Computed values

| formula | case | theory | Si–Ge(leaving group) Wiberg bond index | intrinsic atomic orbital partial charge on the central silicon atom [e] | leaving-germanium IAO charge [e] |
|---|---|---|---|---|---|
| first intermediate on the H3O⁺ acid-hydrolysis route for aqueous cleavage of the Si–Ge bond of Si(OH)3–GeH3 (cluster model of SiGe) | 3 further explicit waters, etchant at 1 mol/L, associative path; at this point: adduct | ωB97M-V/SMD//B3LYP-D4 | 0.88 | 1.55 | 0.14 |